Hf4C2AsSe (P-6m2, No. 187), (0001) in-plane biaxial strain of -0.75% by WC -> theoretical band gap 0.0 eV
gallium antimonate (C2/m, No. 12), [010]–[001] shear strain: +0.75% by r2SCAN -> theoretical band gap 2.1 eV
KNCO (R3m, No. 160) by evGW@r2SCAN -> theoretical band gap 8.7 eV
TiSeS4 (P2/m, No. 10) by r2SCAN0 -> theoretical band gap 1.6 eV
Ti4MoGeSi2 (Imm2, No. 44), (001) in-plane biaxial strain of -1.2% by r2SCAN -> theoretical band gap 0.0 eV
CaCu6Ga2 (P4/mmm), on the lattice of CaCu6Si2 by LAK -> theoretical band gap 0.0 eV
Ge2Bi2Se5, 2D form by evGW0@PBEsol -> theoretical band gap 0.9 eV
MnSnSe4 (P2/m, No. 10), moments alternating up-down-up-down by HSE06 -> theoretical band gap 0.0 eV
Nb3Ir (Pm-3n, No. 223), (111) in-plane biaxial strain of +2.4% by r2SCAN -> theoretical band gap 0.0 eV; vs observed: unstrained Nb3Ir (A15, Pm-3n): band gap 0 eV (a metal, no gap)
BaSrPdAg3Ga4 (I2_12_12_1, No. 24), +4.5% strain along [001], no Poisson relaxation by r2SCAN -> theoretical band gap 0.0 eV
L21 VCo2Ga by PBEsol+SOC -> theoretical band gap 0.0 eV
antiperovskite Ca3SnO (Pm-3m), +1.5% biaxial strain in the (110) plane, other dimensions held by HSE06 -> theoretical band gap 0.4 eV
Ti3PtS8 (R-3m, No. 166), (0001) in-plane biaxial strain of +4.5% by GW (G0W0 from HSE06) -> theoretical band gap 1.4 eV
RbKMoCl4Br2 (C2, No. 5), +2.4% strain along [001], no Poisson relaxation by HISS -> theoretical band gap 2.2 eV
Zr3GeO8 (I-42m), at 3 GPa by HSE06 -> theoretical band gap 5.8 eV
Mn2CoS2O4 (Cm, No. 8), under uniaxial strain of +0.8% in the [010] direction by HISS -> theoretical band gap 0.0 eV
MnCuSi (Cm, No. 8) by r2SCAN -> theoretical band gap 0.0 eV
Zr3Co2PdAl3 (P-62m, No. 189) by r2SCAN-L -> theoretical band gap 0.0 eV
tetragonal LiYO2 by HSE06 -> theoretical band gap 6.0 eV
TlSeS (P2_1/c, No. 14) by HSE06+D3(BJ) (remark: doubtful: the cell's symmetry or starting geometry may have kept it from a lower structure) -> theoretical band gap 1.2 eV
LiBaPb3B3N6 (R-3m, No. 166) by DD-r2SCANH -> theoretical band gap 1.3 eV
CaHfN2 (Imma, No. 74), P-1 atomic arrangement by HSE06 (remark: doubtful) -> theoretical band gap 0.3 eV
ScLiAlSn (Pmmm, No. 47) by HSE06 -> theoretical band gap 0.0 eV
Nb2BiO6 (C2/m, No. 12) by PBEsol -> theoretical band gap 0.0 eV